Simulation summary

Crystal; Symmetry; Theory; Result
La3Au2Zn9; Immm; r2SCAN; "ε″ (interband, 3 eV) 8.4; ε″ (interband, 5 eV) 7.4"
Y6CuZn5; #65; r2SCAN; "ε″ (interband, 3 eV) 12; ε″ (interband, 5 eV) 4.9"
SrScAl4; #216; r2SCAN; "ε″ (interband, 0.5 eV) 89; ε″ (interband, 0.75 eV) 47; ε″ (interband, 1 eV) 24; ε″ (interband, 1.25 eV) 22; ε″ (interband, 1.5 eV) 19; ε″ (interband, 2 eV) 31"
HoPd2Sn; #225; r2SCAN; "ε″ (interband, 3 eV) 6.7; ε″ (interband, 5 eV) 11"
TmNiIn; #189; r2SCAN; "ε″ (interband, 3 eV) 15; ε″ (interband, 5 eV) 6.5"
AuCu3-type ScIn3; #221; r2SCAN; "ε″ (interband, 0.5 eV) 32; ε″ (interband, 0.75 eV) 18; ε″ (interband, 1 eV) 43; ε″ (interband, 1.25 eV) 43; ε″ (interband, 1.5 eV) 40; ε″ (interband, 2 eV) 27"
HgSb2; #141; r2SCAN+rVV10; "ε″ (interband, 3 eV) 8.7; ε″ (interband, 5 eV) 6.0"
ScPdCuSi2; #119; r2SCAN; "ε″ (interband, 3 eV) 11; ε″ (interband, 5 eV) 9.7"
NiBi3Te; #11; r2SCAN+rVV10; "ε″ (interband, 0.5 eV) 42; ε″ (interband, 0.75 eV) 35; ε″ (interband, 1 eV) 32; ε″ (interband, 1.25 eV) 30; ε″ (interband, 1.5 eV) 28; ε″ (interband, 2 eV) 27"
Sc4PTe2Se; #10; r2SCAN; "ε″ (interband, 0.5 eV) 34; ε″ (interband, 0.75 eV) 11; ε″ (interband, 1 eV) 7.9; ε″ (interband, 1.25 eV) 8.9; ε″ (interband, 1.5 eV) 12; ε″ (interband, 2 eV) 8.0"
Y2Zr3Si4; #14; r2SCAN; "ε″ (interband, 3 eV) 13; ε″ (interband, 5 eV) 10"
NdIrSi; #198; r2SCAN; "ε″ (interband, 3 eV) 12; ε″ (interband, 5 eV) 7.9"
LuFe2Si2; I4/mmm; r2SCAN; "ε″ (interband, 3 eV) 11; ε″ (interband, 5 eV) 8.5"
Zr2TiN; #71; r2SCAN; "ε″ (interband, 0.5 eV) 21; ε″ (interband, 0.75 eV) 25; ε″ (interband, 1 eV) 27; ε″ (interband, 1.25 eV) 31; ε″ (interband, 1.5 eV) 24; ε″ (interband, 2 eV) 21"
YNi9Si3; #12; r2SCAN; "ε″ (interband, 3 eV) 9.9; ε″ (interband, 5 eV) 6.5"
ScMg2; #139; r2SCAN; "ε″ (interband, 3 eV) 15; ε″ (interband, 5 eV) 2.7"